At the PBEsol level, tetragonal CSi₅N₈ (I4̄, no. 82) (-1.5% uniaxial deformation along [001], cell otherwise fixed) (remark: doubtful) shows a hole effective mass (harmonic mean over directions) of 1.422 mₑ. According to PBEsol, a nanosheet of Ga₄TeSeS₂ (in-plane ε_xx = ε_yy = +4%) has a hole effective mass (harmonic mean over directions) of 1.493 mₑ, an E_strained − E_unstrained of 24.48 meV atom⁻¹ and a mean in-plane stress (σ_xx + σ_yy)/2 (negative in compression) of 3.052 N/m. According to LDA, a sheet of FeCl3 (remark: doubtful) has a hole effective mass (harmonic mean over directions) of 1.893 mₑ. According to PBEsol, γ-trisilicon tetranitride (Fd3̄m, no. 227) (ε_biax = +1.6% in the (110) plane) (remark: doubtful) has a hole effective mass (harmonic mean over directions) of 0.755 mₑ. According to PW91, orthorhombic BaPbZr₂O₆ (Pmm2, no. 25) (ε_biax = +1% in the (001) plane) (remark: doubtful) has a hole effective mass (harmonic mean over directions) of 1.605 mₑ. At the PBEsol level, NiTa2O6 (P42/mnm) (remark: doubtful) shows a hole effective mass (harmonic mean over directions) of 3.203 mₑ. According to PBE, monoclinic MgZnGe₂O₆ (C2/c, no. 15) (remark: doubtful) has a hole effective mass (harmonic mean over directions) of 2.358 mₑ. At the PBE level, tetragonal LaNbO₄ (lanthanum orthoniobate) (P4̄m2, no. 115) shows a hole effective mass (harmonic mean over directions) of 4.740 mₑ.